DFT results

When P at the N position in TaN (I4_1md, tetragonal) (substituted fraction x = 1/18) is calculated with GGA-PBEsol, the substitutional energy is 2.91 eV.
When Sb at the Bi position in MnBi2Pd3O8 (P-1, triclinic) (substituted fraction x = 1/4) is calculated with GGA-PBEsol, the N(E) within ~0.4 eV of EF is 0.222 states/eV per atom, the near-EF spin polarization is -38.37 %, the total spin moment ms of the cell is 5.245 Bohr magnetons and the maximum spin magnetic moment on a single atom is 2.359 Bohr magnetons.